First-principles data

We ran r²SCAN on neutral antisite gallium on the arsenic sublattice (Ga_As) (site 4 of 5) in In7GaP3As5 (P1) (32-atom simulation cell) and found that its mean outward shift of the defect site's first shell of neighbours is -0.008 Å and its largest shift of a host atom is 0.087 Å.